Q: What does HSE06 give for Al<sub>2</sub>Zn<sub>4</sub>O<sub>7</sub> (#194)?
A: The computed direct band gap is 3.31 eV.